Simulation summary

At the SevenNet-0 (machine-learned potential) level, AlMo6Pt (space group P-4m2) (+1.5% uniaxial strain along [100]) shows a volume of 15.7 Å³ per atom. At the PET-OMat-S (machine-learned potential) level, GePdPtSi (space group P2_1/m) (-1% biaxial strain in the (001) plane) shows a volume of 15.9 Å³ per atom.